Zn2SnO4 (P4122) with Si on 6.25% of the Zn sites (1.5×10²¹ cm⁻³), periodic array of neutral dopants, site beside 4 O, at the undoped r2SCAN lattice, site symmetry 2; r²SCAN (remark: not checked against measurements; another form is close in energy, and other methods may prefer it); relative change in lattice parameter c on relaxing the cell 0.281 %; relative change in lattice parameter perpendicular to c at zero stress 0.254 %; solute lattice expansion coefficient (linear strain per solute number density) 1.71 Å3; theoretical shift in band-gap energy when only the dopants' lattice strain is included -0.033 eV
amorphous oxide of In and Zn in the atomic ratio 2:1, In atom (with a share of the trapped electrons; neighbours O at 2.10, 2.10 and 2.34 Å; H at 2.39 Å; nearest metal In at 2.78 Å; 1.41 Å from the defect) at an O vacancy holding one H (charge -1; as H on metal; the missing O was bonded to 2 In and 1 Zn; nearest metals In at 1.4 Å, In at 2.0 Å, Zn at 3.1 Å, Zn at 3.2 Å and In at 3.7 Å); r²SCAN (remark: such values missed their lab check, which had only other elements; a learned potential made the glass; metals trap two of the electrons, and in HSE06 such forms are almost never as stable as charge +1; includes a lasting rearrangement of the glass); ¹¹⁵In nuclear quadrupole coupling constant (C_Q) 320 MHz; electric-field-gradient (EFG) asymmetry η 0.75
AlN(101̄0) surface with every topmost Al capped by one NH₂ and every topmost N by one H, surface N atom (bonded to 3 Al, and to Mg of the adsorbate; 1.7 Å below the adsorbate-free surface's top heavy atom) beside the adsorbed product of the step N-H* + MgCp2 → N-Mg(C5H5)* + CpH, 1.08 nm⁻² coverage; r2SCAN+rVV10 (remark: the product may have lower forms); shortest N–Al bond 1.87 Å; length of the longest nitrogen–aluminum bond 1.88 Å; bond length between surface N and adsorbate Mg 2.14 Å
Sn_i in amorphous Zr₂Al₂O₇, charge +2, Fermi level at the gap centre, ⟨lowest-energy site⟩ averaged over the simulation cells; HSE06 on r2SCAN geometries (remark: not checked against measurements; a learned potential made the glass); solution energy with a gas-phase Sn atom as reference -2.20 eV
aqueous reaction of the H₂PO₄⁻ ion with B(OH)F-OSi(OH)₃ (a model cluster for borosilicate glass) that breaks the B–O bond, associative attack at 1 molar etchant, with 3 more water molecules included explicitly; ωB97M-V/SMD//B3LYP-D4 (remark: this method missed its lab check); gas-phase electronic energy term in the Gibbs free energy barrier ΔG‡ at 25 °C 45.5 kJ mol⁻¹; implicit solvation term in ΔG‡ (25 °C) -2.8 kJ mol⁻¹; ZPE contribution to ΔG‡ at 25 °C -1.5 kJ mol⁻¹; thermal enthalpy correction to ΔG‡ (excluding ZPE) at 25 °C -0.1 kJ mol⁻¹; entropy term (-TΔS) of the free energy barrier at 25 °C -0.5 kJ mol⁻¹
β-Ga2O3 (C2/m), C on O's site, on the 4i site with 3 Ga neighbours at a mean 1.87 Å; HSE06 (remark: an unsure finite-size correction; the host's gap may be too narrow); trap level E_t − E_v (6+/4+) 1.76 eV; trap depth E_c − E_t (6+/4+) 2.45 eV
V_O defect in amorphous In-W oxide, In/W = 5/1, sample of 23 electron-trapping sites, Fermi energy at the conduction band edge; HSE06 (remark: a learned potential made the glass; not checked against measurements; single trapped electrons weren't searched, and may be lower in hybrids); fraction of sites with stable charge state +2 57 %; fraction of sites with stable charge state 0 43 %
diffusive transport of aluminum along the Σ3[11̄0](112) symmetric tilt GB in copper (fcc); r²SCAN (remark: this method missed its lab check); migration energy of the substitutional aluminum–copper vacancy complex along [11̄0] 0.48 eV; migration energy of the substitutional aluminum–copper vacancy complex along [111̄] 0.73 eV; migration activation energy E_m of interstitial(cy) Al parallel to [11̄0] 0.60 eV; migration activation energy E_m of interstitial(cy) Al parallel to [111̄] 0.63 eV
initially unpassivated, dimerized silicon (100) in the buckled p(2×2) structure, after adsorbing 0.8 sulfur atoms per nm², removal of one surface atom as SiS(g), 1.18 nm² slab cell; RPBE//r2SCAN+rVV10 (remark: not checked against measurements; an upper bound); minimum removal energy over the sites sampled, any ligands coming from the surface 3.79 eV
the gas-phase silylation VCl4 + Si2H6 → V(SiH3)Cl3 + SiH3Cl; ωB97M-V//ωB97X-D3(BJ) (remark: not checked against measurements); ΔH of reaction at 298 K -0.3 kJ mol⁻¹; reaction free energy ΔG at 100 °C and 1 bar -6.3 kJ mol⁻¹; reaction free energy ΔG at 200 °C and 1 bar -7.3 kJ mol⁻¹; reaction free energy ΔG at 300 °C and 1 bar -8.2 kJ mol⁻¹; reaction free energy ΔG at 400 °C and 1 bar -9.0 kJ mol⁻¹
the reaction Cu(hfac)(vtms)* → Cu(hfac)* + vtms* on Al-terminated θ-CuAl2(001) precovered with 5.5 C2H5 per nm², 1.83 nm² cell, hfac: hexafluoroacetylacetonate, vtms: vinyltrimethylsilane, SiC5H12; optB88-vdW//rev-vdW-DF2 (remark: the same calculation in rev-vdW-DF2 missed its lab check on clean surfaces' barriers; the surface itself rearranges; no saddle was found on the path; it binds differently on the clean surface; the clean surface's value is doubtful); adsorbate-induced change in the proposed pathway's maximum energy with respect to the clean surface (gas reference) 2.69 eV
clean (111) surface of bixbyite Y₂O₃, reaction YCl3(NH3)2* + 3 H* (on O) → Y vacancy holding 3 H + YCl3(NH3)2(g) at a top Y atom (originally bonded to 5 O), 1.94 nm² slab cell; ωB97M-V//r2SCAN+rVV10 (remark: not checked against measurements; a state may be metastable); energy change on desorption of the etch product 6.22 eV
corundum (Al₂O₃), Ga_Al-Ge_Al complex, charge -1, atom: O with 2 Al at 1.81 to 1.83 Å, 1 Ga at 2.00 Å and 1 Ge at 2.30 Å, 2.0 Å from the defect; r2SCAN ΔSCF (remark: such values missed their lab check); O 1s binding energy shift with respect to the pristine bulk -1.26 eV; initial-state O 1s binding-energy shift with respect to the pristine crystal -0.77 eV; final-state term of the O 1s CLS (referenced to the defect-free bulk) -0.49 eV
hexagonal La2O3 (P-3m1), Al on La's site next to Zr on La's site, charge 0, spin 1/2, about Cs symmetry, nucleus: O with 1 Al at 1.78 Å, 1 Zr at 2.34 Å and 2 La at 2.51 Å, 2.34 Å from the atom with the most spin; HSE06 (remark: this charge is never the stable one); smallest-magnitude principal value of the ¹⁷O hyperfine tensor -10.8 MHz; principal component of A(¹⁷O) with the second-largest magnitude -10.9 MHz; ¹⁷O principal hyperfine coupling constant (largest in magnitude) -18.3 MHz; core-polarization contribution to the ¹⁷O isotropic hyperfine coupling constant 1.19 MHz
W₂C (No. 162), F bound to the C vacancy, most favorable of the nonequivalent C sites, F surrounded by 6 W and 1 C atoms; RPBE on rescaled r2SCAN geometries (remark: not checked against measurements; includes the vacancy's move to another kind of site); vacancy trapping energy of interstitial fluorine neglecting zero-point energy (positive when trapping is favorable) 0.08 eV; F–vacancy binding energy (relative to interstitial F, positive for attraction, with r2SCAN ZPE correction) 0.06 eV
B-Ta₂O₅ (No. 15), Pd_Ta center; HSE06 (remark: less sure for a partly filled d or f shell; a charge may not be stable; the host's gap is unsure); trap level E_t − E_v (3−/4−) 4.37 eV; trap depth E_c − E_t (3−/4−) 0.38 eV
perovskite (BaZrO₃)_8 cell with 1 O missing and Mg occupying 1 of the Zr positions, lowest-energy ordering found, stress-free, P4mm symmetry, pseudocubic a ≤ b ≤ c, single-domain clamped crystal at 0 K; r2SCAN+rVV10 with PBEsol's Born charges and ε∞ (remark: this method missed its lab check; functionals disagree on whether it's polar; its symmetry isn't settled); lowest principal static dielectric constant 37.8; middle eigenvalue of ε_static 37.8; largest principal static dielectric constant 42.9
orthorhombic Sb₂S₃, Zn_Sb center, 4c Wyckoff site, 6 S neighbors, mean distance 2.84 Å; r2SCAN+rVV10; Q_Bader(Zn), q = +1 0.97 e; Q_Bader(Zn), q = -1 0.93 e
amorphous oxide with a metal composition of In:Ga:Zn = 3:1:1, O atom (bonded to 1 In and 2 Ga; 2.30 Å from the defect) at interstitial H (charge -1; as a hydroxyl; nearest metals Ga at 2.5 Å, In at 2.6 Å, In at 2.6 Å, Ga at 2.6 Å and In at 3.1 Å); r²SCAN (remark: such values missed their lab check; a learned potential made the glass; metals trap two of the electrons, and in HSE06 such forms are almost never as stable as charge +1); ¹⁷O QCC (C_Q) 6.65 MHz; electric-field-gradient (EFG) asymmetry η 0.29
(111)-oriented CoSi₂ with a bare surface ending in the atomic planes Si, Co, Si, O atom (bonded to 2 Si and Co of the surface) of reacted RuO4 (split into O3Ru (on Co and Si) and O (on Co and Si)), 0.91 nm⁻² coverage; r2SCAN+rVV10 (remark: other products may be lower); minimum adsorbate–substrate bond length d(O–Si) 1.68 Å; largest O(adsorbate)–Si(surface) bond distance 1.72 Å; O–Co(surf) bond length 2.15 Å; Δz above the uppermost heavy atom of the adsorbate-free surface 1.1 Å
amorphous Si₂N₂O surface bearing 1.7 NH₂ groups, 3.4 OH groups and 3.4 NH groups per square nanometer, etch step (*O)Si(OH)3 + H2O(g) + H2O(g) → *OH + H2O(g) + Si(OH)4(g) (H2O breaking the last Si-O back bond, with a second H2O as the proton's relay; once the site has reacted with 2 H2O), initial d(Si-O) = 1.62, 1.63, 1.63, 1.68 Å at the reacting Si, 1.68 Å bond broken, cell area 1.18 nm²; HSE06-D3(BJ)//r2SCAN+rVV10 (remark: r2SCAN+rVV10 missed its lab check on barriers; a higher saddle may lie on the way; its edge-sharing tetrahedra may be unusually reactive; one patch of a glass that a learned potential made; one site of one small amorphous model; the saddle covers only a later part of the step; the surface is metastable, as it has a lower form); energy barrier from the adsorbed reactants to the transition state 1.60 eV; E_TS (relative to separated reactants) 0.17 eV
(101) face of α-cristobalite (SiO₂) bearing 4.9 single silanols (≡Si–OH) per square nanometre, reaction O-AlMe2* + AcOH → O-AlMe(OAc)* + CH4 (co-reactant's ligand exchange; following O-H* + AlMe3 → O-AlMe2* + CH4; the grafted Al is bonded to one O and one OH of the surface), A_cell = 1.63 nm²; HSE06-D3(BJ)//r2SCAN+rVV10 (remark: not checked against measurements); energy of the separated products relative to the separated reactants -1.95 eV; overall reaction energy at the most favourable site found (isolated reactants → isolated products) -2.00 eV; pre-desorption reaction energy E_rxn (vs. separated reactants) -2.12 eV; volatile by-product desorption energy 0.17 eV
unbroken Hf-O bond near the interface between amorphous HfO₂ and a single MoS₂ layer, 2.1 Å into the amorphous HfO2 from interface 1, total charge 0, reaction: Hf-O + HF → Hf-F + H-O; RPBE (remark: one path at one site in one model; not checked against measurements); final-state energy on the reaction path, measured from the unreacted neutral site and isolated HF -0.19 eV
bare (110)-oriented RuO₂ surface, ordered monolayer of the carboxylic acid C7H6O2 (R-COOH → RCOO* + H*, R = phenyl, H* on a surface anion), Γ = 3.4 molecules nm⁻², 2/cell; r2SCAN+rVV10 on rev-vdW-DF2 geometries (remark: not checked against measurements; r2SCAN+rVV10's magnetism here may be an artefact; without spin, though the layer may be magnetic); reaction energy per molecule relative to the uncoated surface and gas-phase molecules (negative = favorable) -2.79 eV
the gas-phase silylation MoI4 + SiHCl3 → Mo(SiCl3)I3 + HI; transition-state theory with Eckart tunneling on PBE0-D3(BJ)//ωB97X-D3(BJ) (ωB97X-V for some structures) (remark: not checked against measurements); common logarithm of the high-pressure limiting rate coefficient in cm³ molecule⁻¹ s⁻¹ at 100 °C -29.1; common logarithm of the high-pressure limiting rate coefficient in cm³ molecule⁻¹ s⁻¹ at 200 °C -26.0; common logarithm of the high-pressure limiting rate coefficient in cm³ molecule⁻¹ s⁻¹ at 300 °C -24.0; common logarithm of the high-pressure limiting rate coefficient in cm³ molecule⁻¹ s⁻¹ at 400 °C -22.5
amorphous oxide with a metal composition of In:Ga:Zn = 1:1:4, Zn atom (bonded to 4 O; 3.38 Å from the defect) at an O vacancy holding one H (charge -1; as H on metal; the missing O was bonded to 1 Ga and 2 Zn; nearest metals Zn at 1.4 Å, Ga at 1.8 Å, Zn at 2.0 Å, Zn at 3.4 Å and In at 3.6 Å); LAK on r2SCAN geometries (remark: such values missed their lab check; a learned potential made the glass; it may ionize in a larger cell; metals trap two of the electrons, and in HSE06 such forms are almost never as stable as charge +1; the sign means little, as η is near 1); ⁶⁷Zn quadrupolar coupling constant C_Q -14.6 MHz
β-Si₃N₄(0001) with 6.0 surface NH₂ and 6.0 surface NH species per square nanometre, reaction N-H* + SiHCl3 → N-SiHCl2* + HCl (first ligand exchange), in-plane supercell area 1.50 nm²; ωB97M-V//r2SCAN+rVV10 with a CCSD(T) cluster correction (remark: not checked against measurements); adsorption energy before reaction (negative if bound) -0.69 eV; overall reaction energy, from separated reactants to separated products -0.27 eV; pre-desorption reaction energy, from separated reactants to adsorbed products -0.76 eV; energy of desorption of the gaseous product 0.49 eV
surface reaction HCOOH_ads → HCOO_ads + H_ads on Ir(111) with 3.9 × 10¹⁴ cm⁻² of preadsorbed CO, slab cell with a surface area of 1.03 nm²; r2SCAN+rVV10//rev-vdW-DF2 (remark: the same calculation in rev-vdW-DF2 missed its lab check on clean surfaces' barriers; any barrier to entering the layer is left out); transition-state energy referenced to the vapour-phase reactant -0.44 eV
Nb₄N₃ (No. 139), vacancy-mediated Pt diffusion, on the Nb sublattice, in a pair with one Nb vacancy; PBEsol on r2SCAN geometries (remark: not checked against measurements; activation energies built on it missed their lab check); activation energy for migration within the (001) plane 3.36 eV; upper bound on the migration barrier for three-dimensional diffusion 3.99 eV; maximum saddle-point energy of the dopant-moving jumps, with the lowest dopant–vacancy pair as zero 1.61 eV
bixbyite In₂O₃, Zn_In-Zr_In complex, charge +1, spin 1/2, on the In site with 6 O at a mean 2.19 Å and the In site with 6 O at a mean 2.19 Å, about C1 symmetry, nucleus: In with 6 O at 2.14 to 2.27 Å, 2.27 Å from the atom with the most spin; r2SCAN on HSE06 geometries (remark: the isotropic part lacks core polarization); ¹¹⁵In isotropic hyperfine constant -57.7 MHz; axial hyperfine parameter b for indium-115 (with A∥ = a + 2b) -1.92 MHz
zinc blende GaAs, vanadium substitutional on Ga, charge -1, spin 3/2, about C3v symmetry, nucleus: V with 4 As at 2.50 to 2.51 Å, part of the defect and with the most spin; HSE06 (remark: transition-metal guests' couplings missed their lab check; the orbital term is left out, and may be large); smallest-magnitude principal value of the ⁵¹V hyperfine tensor -31.6 MHz; ⁵¹V principal hyperfine parameter A_ii of intermediate magnitude -65.9 MHz; principal ⁵¹V hyperfine coupling constant of largest magnitude -65.9 MHz; ⁵¹V isotropic HFCC (core polarisation only) -216 MHz
reaction TiCl₄(gas) + 4 Si₂H₆(gas) ⟶ TiSi₂(solid) + 2 SiCl₂(gas) + 4 H₂(gas) + 4 SiH₄(gas); optB88-vdW//rev-vdW-DF2 (remark: this method missed its lab check, putting depositions too far uphill); ΔE_el for the reaction 2.35 eV; Gibbs free energy change at 200 °C for gaseous reactants and products each at 1 bar -0.56 eV; Gibbs free energy change at 300 °C for gaseous reactants and products each at 1 bar -1.10 eV; Gibbs free energy change at 400 °C for gaseous reactants and products each at 1 bar -1.64 eV